Simulation summary

The reaction [C4H9S]* + Hf(OiPr)4 → OiPr* + [C4H9S]Hf(OiPr)3 (Hf(OiPr)4 = tetraisopropoxohafnium) at a full inhibitor layer of butanethiol (bound by BuSH → C4H9S* + ½ H2; 6.1 per nm²) on clean W(110) (1.48 nm² cell) was studied in r²SCAN+rVV10 (remark: not checked against measurements; a surface atom is drawn up, over an unknown barrier; an inhibitor lifts off the surface, over an unknown barrier; from a constrained structure, not a true saddle), where its TS energy relative to separated reactants equals 9.04 eV and its ETS − EIS, with the adsorbed state as initial state (IS) equals 9.76 eV.
Within r²SCAN+rVV10, the reaction MoCl5 → MoCl4* + Cl* at a full inhibitor layer of aniline (bound by aniline → C6H6N* + ½ H2; 4.0 per nm²), less one molecule per cell, on Ru(0001)-(2×2)-O (0.25 ML, hcp sites) (1.76 nm² cell) (remark: not checked against measurements) is found to have a TS energy relative to separated reactants of -2.79 eV, an ETS − EIS, with the adsorbed state as initial state (IS) of 0.91 eV, a transition-state energy difference between the inhibited and uninhibited surfaces (inhibited − uninhibited, each at its best site) of 1.42 eV and an adsorbed-product state energy with respect to the isolated reactants of -2.83 eV.
Within optB88-vdW//r²SCAN+rVV10, the reaction MoCl5 → MoCl4* + Cl* at a full inhibitor layer of butanethiol (bound by BuSH + F* → C4H9S* + HF; 4.2 per nm²), less one molecule per cell, on a-HfO2 with 6.7 F/nm² (1.19 nm² cell) (remark: not checked against measurements; one patch of a glass that a learned potential made; the slab has a lower form) is found to have a TS energy relative to separated reactants of 0.03 eV, an ETS − EIS, with the adsorbed state as initial state (IS) of 1.23 eV and a transition-state energy difference between the inhibited and uninhibited surfaces (inhibited − uninhibited, each at its best site) of 1.52 eV.
The reaction [C12H28NSi]* + Ru(EtCp)2 → EtCp* + [C12H28NSi]Ru(EtCp)* (Ru(EtCp)2 = bis(ethylcyclopentadienyl)ruthenium) at a full inhibitor layer of (dimethylamino)dimethyl(octyl)silane (bound by SiMe2(nOct)(NMe2) → SiC12H28N* + ½ H2; 1.1 per nm²), less one molecule per cell, on pristine (100) surface of TiN (1.78 nm² cell) was studied in optB88-vdW//r²SCAN+rVV10 (remark: not checked against measurements; from a constrained structure, not a true saddle; its electronic state is in doubt), where its TS energy relative to separated reactants equals 3.78 eV and its ETS − EIS, with the adsorbed state as initial state (IS) equals 5.19 eV.
Within HSE06-D3(BJ)//r²SCAN+rVV10, the reaction O-[C3H9Si]* + Co(iPr-amd)2 → O-Co(iPr-amd)* + [C3H9Si]iPr-amd (Co(iPr-amd)2 = bis(N,N'-diisopropylacetamidinato)cobalt) at a full inhibitor layer of (dimethylamino)trimethylsilane (bound by SiMe3(NMe2) + H* → SiC3H9* + C2H7N; 0.7 per nm²) on amorphous SiO2 with a methylated surface, used as a model of SiOCH, having 2.8 Si-CH3 and 1.4 OH per square nanometer (1.45 nm² cell) (remark: not checked against measurements; one patch of a glass that a learned potential made; the slab may have a lower form) is found to have a TS energy relative to separated reactants of 1.53 eV, an ETS − EIS, with the adsorbed state as initial state (IS) of 2.48 eV, an adsorbed-product state energy with respect to the isolated reactants of 0.50 eV and a reaction energy from the separated reactants to the separated products of 1.28 eV.
Within optB88-vdW//r²SCAN+rVV10, the reaction CoCp(CO)2 → Co(CO)2* + C5H5* (CoCp(CO)2 = dicarbonyl(cyclopentadienyl)cobalt) at a full inhibitor layer of aniline (bound by aniline → C6H6N* + ½ H2; 5.4 per nm²) on bare Cu(111) (1.48 nm² cell) (remark: not checked against measurements; a surface atom is drawn up, over an unknown barrier; from a constrained structure, not a true saddle; its electronic state is in doubt) is found to have a TS energy relative to separated reactants of 2.32 eV, an ETS − EIS, with the adsorbed state as initial state (IS) of 2.85 eV and a transition-state energy difference between the inhibited and uninhibited surfaces (inhibited − uninhibited, each at its best site) of 2.71 eV.